compound & system & method & remark & binding energy offset of the aluminum 2p3/2 photoemission peak from the substrate's own peak [eV] \\
\hline
amorphous Al2O3 with a surface fluorine density of 7.2 nm⁻² & surface Al atom (bonded to 2 F and O, and to Cl of the adsorbate; 0.2 Å above the adsorbate-free surface's top heavy atom) beside reacted SiHCl3 (split into Cl2HSi (on O) and Cl (on Al)), coverage 0.90 per nm² & HSE06 ΔSCF on r²SCAN+rVV10 geometries & its lab check passed, but had no case like this; one small patch, and a learned potential made the glass; the surface is metastable, as it has a lower form; other products may be lower & -0.35 \\